- aminated (001)-oriented monoclinic HfO2 with surface densities of 3.8 nm⁻² for bridging NH2 and 3.8 nm⁻² for bridging OH, surface Hf atom (bonded to 5 O, and to O of the adsorbate; 1.4 Å below the adsorbate-free surface's top heavy atom) beside reacted CoCp(CO)2 (turned into C7H7CoNO2 (with NH2 from the slab, on Hf)), at a coverage of 0.95/nm²: r2SCAN+rVV10 (remark: the surface is metastable, as it has a lower form; other products may be lower) shortest bond length Hf-O 1.97 Å, longest bond length Hf-O 2.17 Å, bond length Hf-O (to the adsorbate) 2.20 Å